Formula  Case  Theory  Remark  Result
interstitial H in amorphous Sn-Zn-O with an Sn/Zn atomic ratio of 1/1  sample mean, E<sub>F</sub> at the conduction-band edge, referenced to ½H<sub>2</sub>  HISS  a learned potential made the glass; the activation energy is too high, to judge by measurements on In-Ga-Zn oxides  formation energy of the most stable site plus percolation barrier for migration, charge +1 0.44 eV
O-site vacancy in 5:1 Ga:Zn amorphous oxide (cation atomic ratio)  174-atom model no. 5, E<sub>F</sub> = E<sub>CBM</sub>, chemical potential from ½O<sub>2</sub>  r²SCAN  a learned potential made the glass; not checked against measurements; corrected for the glass's own relaxation  formation energy of the most stable site plus percolation barrier for migration, charge +2 4.59 eV
interstitial H in amorphous In-Ga oxide (In:Ga = 3:1)  180-atom sample no. 2, Fermi level at the conduction band minimum, against ½H2  HSE06 (relaxed in HSE06)  a learned potential made the glass; the activation energy is too high, to judge by measurements  formation energy of the most stable site plus percolation barrier for migration, charge +1 -0.05 eV